First-principles data

formula & space group & theory & result \\
\hline
Co8Ge2B3 & Pmmn & r2SCAN & Co 3d electron count per atom (filled states) 7.8; normalized first moment of the occupied Co 3d projected density of states about EF -2.49 eV; Ge 4s electron count per atom (filled states) 1.4; normalized first moment of the occupied Ge 4s projected density of states about EF -9.99 eV; Ge 4p electron count per atom (filled states) 3.1; normalized first moment of the occupied Ge 4p projected density of states about EF -4.75 eV \\
ThCu3Al2 & Cmmm, orthorhombic & r2SCAN & Al 3p electron count per atom (filled states) 2.5; normalized first moment of the occupied Al 3p projected density of states about EF -3.19 eV \\
Nb6NiAs2 & P-62m, hexagonal & r2SCAN & As 4p electron count per atom (filled states) 3.6; normalized first moment of the occupied As 4p projected density of states about EF -4.85 eV \\
Rh2GaAs & P2_1/c, monoclinic & r2SCAN & As 4s electron count per atom (filled states) 1.5; normalized first moment of the occupied As 4s projected density of states about EF -12.00 eV; As 4p electron count per atom (filled states) 3.2; normalized first moment of the occupied As 4p projected density of states about EF -4.61 eV \\